At the MS-PBEl level, an isolated sheet of monoclinic ReWS₃Se in Cm (3-layer) shows a density of states within about 0.2 eV of the Fermi energy of 0.466 states/eV per atom.
At the LDA level, the (001) surface of SrCaInN in Cmcm (9.9 Å film) shows a vacuum work function of 2.69 eV.
According to r²SCAN, a monoclinic Mo₅Nb(0 1 0) slab in C2/m (6.7 Å slab) has a vacuum work function of 4.69 eV.
At the PBEsol+DMFT level, substitutional Ga on the Mn site in tetragonal Mn₂BaPAs in I4mm (site fraction 1/10) shows a highest long-lived on-site d-electron moment in the paramagnetic (PM) phase of 3.791 μ_B and a largest instantaneous d-electron local moment of 3.903 μ_B.
At the r²SCAN+D3(BJ) level, an isolated sheet of trigonal Hf₃S₅Te in P31m (4-layer) shows a cleavage energy Ecl of 0.31 J m⁻².
At the PBEsol+DMFT level, neutral Nb on the Co site in cubic Co₄RhNb in F4̄3m (24-atom host supercell) shows a highest long-lived on-site d-electron moment in the paramagnetic (PM) phase of 0.656 μ_B and a largest instantaneous d-electron local moment of 1.748 μ_B.
At the MS-PBEl level, orthorhombic MgFr₂S₂ in Ibam shows a cell volume per atom of 36.8 Å3/atom.
At the PBEsol level, neutral Bi on the Mg site in monoclinic Bi₂Mg in C2/m (36-atom host supercell) shows a density of states within about 0.4 eV of the Fermi energy of 0.474 states/eV per atom.
At the HSE06 level, neutral Cr on the Al site in trigonal Al₃CrLa₃Ge₂ in P31m (27-atom host supercell) shows a density of states within about 0.4 eV of the Fermi energy of 0.283 states/eV per atom, a near-EF spin polarization of -3.17 %, a total spin magnetic moment of the cell of 14.32 μ_B and a largest local spin magnetic moment μ_spin of 3.945 μ_B.
According to r²SCAN, the (010) surface of CaAl2O4 in P21/m (7.5 Å film) has a calculated E_gap of 4.57 eV.
According to LDA, a neutral Cs vacancy (site 2 of 2) in monoclinic LiNa₃Cs₂As₂ in Pm (32-atom host supercell) has a calculated largest energy gap near the Fermi level of 0.270 eV and a calculated HOMO-LUMO energy gap ΔEHL of 0.000 eV.
At the HSE06 level, substitutional Si on the Al site (next to 6 Ni and 2 Ru) in trigonal Al₃Ni₂Ru in P3̄m1 (site fraction 1/18) shows a substitution energy E_sub of 0.46 eV.
According to r²SCAN, substitutional Si on the P site in monoclinic GaRbP in C2/m (site fraction 1/12) has a calculated largest energy gap near the Fermi level of 0.492 eV and a calculated HOMO-LUMO energy gap ΔEHL of 0.000 eV.
According to PET-MAD-S 1.6 (machine-learned potential), trigonal Zn₄Cd₄S₃Se₅ in P3m1 has a bulk modulus B of 58 GPa.
At the PBEsol level, MgZrSb in I4/mmm shows a density of states within about 0.2 eV of the Fermi energy of 0.436 states/eV per atom, a Hill-averaged shear modulus GH of 34.35 GPa, a polycrystalline Young's modulus (Hill) of 89.10 GPa, a c11 of 104.4 GPa, a c12 of 59.41 GPa and a c13 of 45.57 GPa.
At the PBEsol level, a (100) thin film of Al₃Ag₅ (t_film ≈ 9 Å, surface ∥ parent {103}_tet, Cu replacing the outermost Ag) shows a mean nearest-neighbor separation of 2.603 Å, a separation of the outermost nuclei along the surface normal of 7.903 Å and a nearest-neighbour distance from a substitution site to the rest of the slab of 2.455 Å.
According to LDA, a neutral Ag vacancy in monoclinic CuAg₄ in C2/m (30-atom host supercell) has a density of states within about 0.4 eV of the Fermi energy of 0.276 states/eV per atom.
According to rev-vdW-DF2, triclinic HgZn₂Se₃ in P1 has a mh* (harmonic average over directions) of 0.521 m_0.
At the OFR2 level, a neutral Ti vacancy (site 1 of 2) in Ti4InSnC2 in P-6m2 (32-atom cell) shows a density of states within about 0.4 eV of the Fermi energy of 0.410 states/eV per atom.
According to r²SCAN, substitutional Ag on the Au site in hexagonal GaAu₂Sr in P6₃/mmc (site fraction 1/16) has a substitution energy E_sub of 0.61 eV.
At the GFN1-xTB (tight binding) level, hexagonal B₄As₃P in P6₃mc shows a maximum zone-centre vibrational frequency of the computational cell of 732.0 1/cm and an excess enthalpy over a mechanical mixture of P63mc BP and P63mc BAs of 5.169 meV/atom.
At the r²SCAN-L level, S substituting for O in rutile WO2 in P42/mnm (6.25% S) (remark: doubtful: the cells may differ in a second way, such as a distortion that only some of them made, so their differences needn't come from the stated change) shows a density of states within about 0.4 eV of the Fermi energy of 0.306 states/eV per atom.
According to PBEsol, rhombohedral Ru₂Zn₅Ca₃O₁₂ in R32 has a ΔHf of -1.62 eV/atom.
According to mBEEF, cubic AlFeCrHf in F4̄3m (remark: doubtful: it includes the strain energy of another functional's geometry) has a ΔHf of -0.33 eV/atom.